compound & symmetry & method & remark & net magnetic moment μ [μ_B/atom] \\
\hline
CuIn₂Ge₂N₅ & Pbcn, No. 60 & r²SCAN & - & 0.00 \\
Be₃SiB₂ & P4₂/nmc, No. 137 & r²SCAN & - & 0.00 \\
Pd₅Te₄ & P2/c, No. 13 & r2SCAN+rVV10 & - & 0.00 \\
BaAg & Pm3̄m, No. 221 & r²SCAN & - & 0.00 \\
LuVBi2 & Cmcm & r2SCAN+rVV10 & - & 0.00 \\
Ta₂NiH₃ & Cc, No. 9 & r²SCAN & - & 0.00 \\
YAl₃S₆ & R3̄m, No. 166 & r2SCAN+rVV10 & the magnetic order is undecided & 0.04 \\
FeZrF₇ & P2₁, No. 4 & r2SCAN+U+rVV10 & - & 0.00 \\
Cu2MgSiTeSe3 & Cm & r²SCAN & - & 0.00 \\
RbAgSnBi₂ & Pnma, No. 62 & r2SCAN+rVV10 & - & 0.00 \\
Ca₂Nb₂O₆F & Fd3̄m, No. 227 & PBEsol & the magnetic order is undecided & 0.08 \\
ZnHf₂O₅ & Cmc2₁, No. 36 & r²SCAN & - & 0.00 \\